Calculated properties

compound  space group  case  method  remark  result  experiment
ZrSiC2  P3m1  V substituting for Zr (site 3 of 3), 11.1% V  r2SCAN  doubtful  M_tot per cell 0.342 Bohr magnetons; highest spin magnetic moment among all atomic sites 0.145 Bohr magnetons  -
AuCuSn2  Pnnm  (001) surface, 8.7 Å film  MACE-MPA-0 (machine-learned potential)  -  surface energy γ 0.62 J m⁻²  -
ordered In0.5Al0.5N  Pmc21  -  GLLB-SC  -  effective mass of electrons 0.22 mₑ  -
ordered Zr0.5Ti0.5PtSi  Pmn21  substitutional gallium on the silicon site (next to 4 Pt, 3 Ti and 2 Zr), sublattice concentration 1/8  r2SCAN  -  calculated energy gap between occupied and unoccupied states 0.000 eV  -
LaAu  -  (110)-oriented slab, ≈10 Å thick, La → Y substitution at the outermost La sites  PBEsol  -  work function φ 3.32 eV  -
HfTaNbC3  I4mm  -  MACE-MPA-0 (machine-learned potential)  -  atomic volume 11.7 A^3/atom  -
ZrTiGe2Si2  F222  -  PET-OMAD-S (machine-learned potential)  -  lowest zone-center optical phonon frequency (negative if imaginary) 116.4 1/cm  -
NaLi3I4  Pm-3m  -  r2SCAN  -  crystal density 3.950 g/cm3; ⟨d_NN⟩ 3.072 angstrom; a-axis lattice constant 6.143 angstrom; average distance from Na to its 6 nearest neighbors 3.072 angstrom; average distance from Li to its 6 nearest neighbors 3.072 angstrom  -
Ge2Sb2Te5  Cm  (010) surface, 12.0 Å film  r2SCAN  -  surface energy γ 0.13 J m⁻²  -
(110) Ba2YTaO6 surface  Fm-3m  6.0 Å slab  PBE  -  electron affinity 2.86 eV  -
(001) ordered Mg0.5Zn0.5O surface  I41/amd  8.5 Å slab  PBEsol  -  ⟨d_NN⟩ 2.103 angstrom; distance between the top and bottom atomic planes of the slab 6.493 angstrom; shortest nearest-neighbor distance 2.081 angstrom  -
1T-TiSe2  -  -  PBE+D2  -  density of states within about 0.4 eV of the Fermi energy 0.322 states/eV per atom  -
SrPd2BiP  I4mm  -  MACE-MPA-0 (machine-learned potential)  -  atomic volume 22.4 A^3/atom  -
TiMoN2  P3m1  -  PBEsol  -  a-axis lattice constant 2.845 angstrom; unit-cell parameter c 11.03 angstrom  -
Ta2O5  Pbam  neutral Ta interstitial, 28-atom cell  PBEsol  -  calculated maximum gap around the Fermi energy 2.038 eV; calculated energy gap between occupied and unoccupied states 0.019 eV  Ta2O5 (phase not stated): band gap 4.0 eV (n-type)
TlGaSe2  I4/mcm  (100) surface, 15.6 Å film  PBE  -  ionisation energy 5.39 eV  -